DFT results

BaRbSb [F4̄3m, No. 216]
functional: r2SCAN
formation energy from the elements: -0.73 eV/atom

CdZnS2 [I-42d], (100) surface
functional: r²SCAN+rVV10
surface energy γ: 0.82 J/m^2

MgCl2 [Fd-3m], (100) surface
functional: r2SCAN
surface energy γ: 0.27 J/m^2

In₄CdAg₃(211) [Amm2, No. 38]
functional: r²SCAN+rVV10
surface energy γ: 0.60 J/m^2